Compound & Case & Method & Mean length of the stretching bonds [Å] \\
\hline
α-cristobalite SiO2(101) surface with 4.9 single silanol groups per nm² & band of the O-H stretch of weakly hydrogen-bonded OH bonded to Si (the higher in wavenumber of 2 such; 2 modes per cell) at the reacting site before the step O-H* + HfCp(NMe2)3 → O-Hf(C5H5)(NMe2)2* + HNMe2, 1.6 nm² per periodic cell & rev-vdW-DF2 & 0.976 \\